DFT results

At the DFT (r2SCAN) level, the (110) surface plane of Heusler Pd2TiSn shows a work function Φ of 4.42 eV. According to DFT (r2SCAN), the (011) surface plane of uranium molybdenum carbide (UMoC2) [Pnma] has a work function Φ of 2.46 eV. At the DFT (r2SCAN) level, the (001) surface plane of tin telluride (SnTe5) [P2/m] shows a work function Φ of 4.74 eV. According to r2SCAN+rVV10, the (010) surface of Ag3Sn4Se8 [C2/m] has a work function Φ of 4.86 eV. According to DFT (r2SCAN), the (211) surface plane of Lu-Sc-Rh compound LuScRh2 [Fm-3m] has a work function Φ of 3.33 eV. At the DFT (PBEsol) level, the (111) surface plane of Sr-Pd-Sn compound Sr2PdSn6 [Cmce] shows a work function Φ of 3.68 eV. According to DFT (r2SCAN), the (0001) surface plane of Rb-Pd-Sn compound Rb6PdSn2 [R-3m] has a work function Φ of 1.66 eV. At the DFT (r2SCAN) level, the (112) surface plane of tantalum germanide (TaGe) [Cmcm] shows a work function Φ of 4.53 eV.